* Sc₃C₂Sb (space group P6₃/mmc, no. 194), Hf_Sc center (3-fold site), sublattice concentration 1/18: r²SCAN (remark: doubtful: the cells may differ in a second way, such as a distortion that only some of them made, so their differences needn't come from the stated change) substitutional energy -1.36 eV